Calculated properties

Q: What does r²SCAN on r²SCAN+rVV10 geometries give for the reaction Al-O + NH3 → Al-NH2 + H-O of one molecule with one Al-O bond in Al3O3N in non-crystalline form (single representative site, d(Al–O) = 1.86 Å, attacked Al coordination: 5 O + 1 N, leaving O coordination: 3 Al, ∠Al–O–Al = 129° and 140° to the breaking bond) (remark: not checked against measurements; a learned potential made the glass; other bonds change too; the search is unsure in glasses with a metal; includes a lasting rearrangement of the glass)?
A: The encounter complex energy relative to the infinitely separated molecule and glass is 2.53 eV.

Q: What does PBE0-D3(BJ) on r²SCAN+rVV10 geometries give for the reaction Ge-S + H2S → Ge-SH + H-S of one molecule with one Ge-S bond in GeS2 in non-crystalline form (single reaction site picked for a low TS: breaking bond 2.15 Å, first shell of attacked Ge 3 S, first shell of leaving S 2 Ge, angle at leaving atom 105°) (remark: not checked against measurements; a learned potential made the glass)?
A: The encounter complex energy relative to the infinitely separated molecule and glass is -1.22 eV.

Q: What does r²SCAN+rVV10 give for the reaction Ga-O + H2 → Ga-H + H-O of one molecule with one Ga-O bond in Ga2O3 in non-crystalline form (single reaction site chosen for low ETS and low E_product, 1.78 Å bond, first shell of attacked Ga: 4 O, of leaving O: 2 Ga, θ(Ga–O–Ga) = 140°) (remark: not checked against measurements; a learned potential made the glass; the search is unsure in glasses with a metal)?
A: The encounter complex energy relative to the infinitely separated molecule and glass is 0.22 eV.

Q: What does r²SCAN on r²SCAN+rVV10 geometries give for the reaction Zr-O + CH3OH → Zr-OCH3 + H-O of one molecule with one Zr-O bond in ZrO2 in non-crystalline form (for one 2.02 Å Zr–O bond chosen for its low-energy transition state, attacked Zr coordinated by 6 O, leaving O by 3 Zr, Zr–O–Zr angles 130° and 132° to that bond) (remark: not checked against measurements; a learned potential made the glass; other bonds change too; the search is unsure in glasses with a metal)?
A: The encounter complex energy relative to the infinitely separated molecule and glass is 0.86 eV.

Q: What does r²SCAN on r²SCAN+rVV10 geometries give for the reaction Si-O + CH3OH → Si-OCH3 + H-O of one molecule with one Si-O bond in Si36O75H6 model of amorphous SiO2 with a 1:6 OH-to-Si ratio (one bond chosen as representative, 1.62 Å long, coordination 4 O at the attacked Si and 2 Si at the leaving O, angle at that O 128°) (remark: not checked against measurements; the glass is a bond-switching model)?
A: The encounter complex energy relative to the infinitely separated molecule and glass is 0.22 eV.

Task: estimate the rev-vdW-DF2 on r²SCAN+rVV10 geometries result for the reaction Ge-Se + H2S → Ge-SH + H-Se of one molecule with one Ge-Se bond in GeSe2 in non-crystalline form (single reaction site picked for a low TS: breaking bond 2.4 Å, first shell of attacked Ge 4 Se, first shell of leaving Se 2 Ge, angle at leaving atom 81°) (remark: not checked against measurements; a learned potential made the glass).
Answer: encounter complex energy relative to the infinitely separated molecule and glass -0.45 eV

Task: estimate the r²SCAN on r²SCAN+rVV10 geometries result for the reaction Ta-O + H2S → Ta-SH + H-O of one molecule with one Ta-O bond in Ta2O5 in non-crystalline form (attack at the Ta of one TaO6 unit, 1.94 Å bond picked for low final-state energy, leaving O shared by 2 Ta with a bridging angle of 133°) (remark: not checked against measurements; a learned potential made the glass; other bonds change too; the search is unsure in glasses with a metal).
Answer: encounter complex energy relative to the infinitely separated molecule and glass 0.57 eV

Task: estimate the PBE0-D3(BJ) on r²SCAN+rVV10 geometries result for the reaction Al-O + H2 → Al-H + H-O of one molecule with one Al-O bond in Zr2Al2O7 in non-crystalline form (single site picked for low TS energy, d(Al–O) = 1.81 Å, attacked Al coordination 5 O, leaving O coordination 1 Al + 2 Zr, angles to the bond at that O = 101°, 125°) (remark: not checked against measurements; a learned potential made the glass; the search is unsure in glasses with a metal).
Answer: encounter complex energy relative to the infinitely separated molecule and glass 0.46 eV